At the r2SCAN+rVV10 level, MgZnHgCl6 (space group No. 8) (remark: doubtful: it includes the strain energy of another functional's geometry) shows an energy of mixing from MgHg2Cl6 and MgZn2Cl6 in the C2/m structure of 8.057 meV/atom.